Calculated properties

Formula & Case & Functional & Hole eff. mass (directional harmonic avg.) [m₀] & Strain energy E$_{s}$ [meV per atom] & 2D uniaxial stress σ (positive in tension) [N/m] \\
\hline
WSSe & nanosheet, uniaxial ε = +4% along the shortest lattice translation & GGA-PBEsol & 0.400 & 17.31 & 4.602 \\